Calculated properties

[PET-OMAD-S (machine-learned potential)] LiAl3In2S4Se4 in P-4: E_f = -0.83 eV per atom
[r2SCAN+SOC] CuPt7 in Fm-3m, point defect Sn_Pt (next to 2 Cu and 10 Pt), 1 out of 28 (remark: doubtful: it includes the strain energy of another functional's geometry): substitution energy = -1.00 eV
[HSE06] GaInN3Y, (100)-oriented film, thickness ≈ 11 Å, indices referred to the ordered cell, P substituted for the outermost N: computed bandgap energy = 0.55 eV
[rVV10] HfZr2S3Se3 in R3, sheet, 2 layers (remark: doubtful): CBM depth below vacuum = 5.28 eV
[HSE06] Pb4S2Se3Sn (010) surface in Cm, film thickness 4.2 Å: CBM depth below vacuum = 3.00 eV
[r2SCAN] RuTi4 (11-20) surface in R-3m, film thickness 6.6 Å: density of states N(E) averaged over approximately EF ± 0.2 eV = 1.397 states/eV per atom
[MS2] AgInO5Se in C2/c, neutral point defect V_In, 32-atom cell, chemical potentials of the pure elements (remark: doubtful: it includes the strain energy of another functional's geometry): formation energy = 5.80 eV
[r2SCAN+rVV10] Zn3V2O8 in Cmce: E_f = -2.19 eV per atom
[MACE-MPA-0 (machine-learned potential)] Sb4SiTe7 in P-3m1, point defect P_Si, 1 out of 4 (remark: doubtful: it includes the strain energy of another functional's geometry): substitution energy = 0.47 eV
[PBEsol] CsEuS2 (11-20) surface in R-3m, film thickness 4.1 Å: specific surface energy = 0.45 J/m^2
[LDA] Co3Fe (100) surface in I4/mmm, film thickness 3.5 Å: density of states N(E) averaged over approximately EF ± 0.2 eV = 1.381 states/eV per atom, spin polarisation of the electronic states near the Fermi level = -64.81 %, highest spin magnetic moment among all atomic sites = 2.733 Bohr magnetons
[PBEsol] ordered Mg0.5Zn0.5SiP2 in I-4, point defect Sn_P, 1 out of 16 (remark: doubtful): total spin magnetic moment of the cell = 0.110 Bohr magnetons, highest spin magnetic moment among all atomic sites = 0.020 Bohr magnetons
[HSE06] CHf2Sb in R-3m, point defect P_C, 1 out of 7: density of states N(E) averaged over approximately EF ± 0.4 eV = 0.399 states/eV per atom
[PBEsol] LaMgSn in P-62m: density of states N(E) averaged over approximately EF ± 0.4 eV = 0.778 states/eV per atom
[r2SCAN+rVV10] In3Se4 in R-3m, Pt substituting for In (6-fold site), 1 in 12: substitution energy = 0.67 eV
[LDA] Ba2GaInO5 in Ima2, point defect Ge_Ga, 1 out of 4: computed largest gap near EF = 1.265 eV, computed energy of the lowest unoccupied state relative to the highest occupied state = 0.000 eV
[HSE06] CuIrPdTi (110) surface in F-43m, film thickness 10.7 Å (remark: doubtful: it includes the strain energy of another functional's geometry): specific surface energy = 2.06 J/m^2
[optB86b-vdW] Rb2HfClBr5 in I4mm, neutral Rb vacancy, 36-atom cell, from the pure elements (remark: doubtful: it includes the strain energy of another functional's geometry): formation energy = 4.98 eV
[TASK] Ta3Sn in Pm-3n, Be substituting for Sn, 6.25% Be (remark: doubtful: the k-mesh, or the interpolation on it, may be too coarse): density of states N(E) averaged over approximately EF ± 0.4 eV = 0.866 states/eV per atom
[LDA] BaIn2Ir (11-20) surface in R3m, film thickness 4.7 Å: density of states N(E) averaged over approximately EF ± 0.2 eV = 0.773 states/eV per atom
[LDA] Ni3RhSi2 (110) surface in Pmc2_1, film thickness 9.6 Å (remark: doubtful: it includes the strain energy of another functional's geometry): specific surface energy = 2.83 J/m^2
[r2SCAN+D3(BJ)] ordered HfS0.5Se1.5 in P2/m, 2D sheet, thickness 1 layer: E_f = -1.55 eV per atom
[PBEsol] NiAu4Ag in P4/mmm, (110) surface, 8.1 Å film: density of states N(E) averaged over approximately EF ± 0.2 eV = 0.789 states/eV per atom
[HISS] Ga5HfMg2 (100) surface in I4/mmm, film thickness 4.0 Å: vacuum work function = 4.03 eV